- trigonal Mo₃N₅TaW (P3m1): PET-OMAD-S (machine-learned potential) min. optical phonon freq. at Γ (imag. as negative) 66.98 cm-1
- hexagonal AlTiW (P6̄m2): PBE density of states at the Fermi level 0.448 states/eV per atom, mean Fermi speed 5.054 10⁵ m/s
- tetragonal HfN₈Si₅ (I4̄): PET-MAD-S 1.6 (machine-learned potential) min. optical phonon freq. at Γ (imag. as negative) 99.54 cm-1
- cubic Se (elemental selenium) (Pm3̄m), ε_biax = +3.6% in the (001) plane: PBEsol (remark: doubtful) mean Fermi speed 14.72 10⁵ m/s, strain energy Es 28.02 meV/atom
- stannite Cu2CdSnS4 (I-42m), +1.2% biaxial strain in the (001) plane: SevenNet-l3i5 (machine-learned potential) average volume per atom 22 Å³/atom
- orthorhombic HfSi₄Ta₂Ti (Pmm2): PBEsol average volume per atom 16 Å³/atom
- WSe3 (P4/ncc): PET-MAD-S 1.6 (machine-learned potential) average volume per atom 28 Å³/atom
- pyrochlore lutetium dititanate: r2SCAN average volume per atom 11 Å³/atom
- rhombohedral CGa₂S (R3m): r2SCAN+rVV10 theoretical energy gap 1.1 eV
- TaVN2 (P-6m2), +1% biaxial strain in the (0001) plane: PET-OMAD-S (machine-learned potential) (remark: without LO-TO splitting) ω_max(Γ) 637 cm-1
- rhombohedral ordered PbS₀.₈Se₀.₂ (R3̄m), +0.8% strain applied along the [11̄00] axis: PBE length of lattice vector c 52.23 Å, density 7.439 g/cm^3, average nearest-neighbour interatomic distance 3.016 Å, distance from selenium to the closest atom in its first coordination shell 3.089 Å, largest Se–ligand distance in the first coordination shell 3.091 Å, mean transverse normal strain -0.242 %
- orthorhombic Li₂NaO₂Rb (Pmn2₁): PBE0@PBE theoretical smallest valence-to-conduction band gap at the same k-point 3.829 eV